First-principles data

beta-SeO2, (001) in-plane biaxial strain of -0.8% by r2SCAN+D3(BJ) → lowest zone-center optical phonon frequency (negative if imaginary) 48.48 cm-1
Mg2AgGaTe4 (#121), +1.5% [001] uniaxial strain by r²SCAN (remark: without LO-TO splitting) → maximum zone-center phonon frequency (no LO-TO splitting) 261 cm-1
K2MgCdAs2 (#115) by PBEsol (remark: without LO-TO splitting) → maximum zone-center phonon frequency (no LO-TO splitting) 264 cm-1
VWRhAg (#47) by HSE12 (remark: without LO-TO splitting) → maximum zone-center phonon frequency (no LO-TO splitting) 252 cm-1
InGaTe2 (R3m) by rVV10 (remark: without LO-TO splitting) → maximum zone-center phonon frequency (no LO-TO splitting) 254 cm-1
Ag5Al (#123), external pressure of 3 GPa by PBEsol → cell volume per atom 16.0 Å³/atom
CsOsF6 (R-3m) by PBEsol+SOC → largest local magnetic moment (spin contribution) 2.024 Bohr magnetons, maximum magnitude of the site-projected orbital moment 0.146 Bohr magnetons
Zr3NbPd8 (#12) by LDA (remark: doubtful: it includes the strain energy of another functional's geometry) → formation energy from the elements -0.69 eV atom⁻¹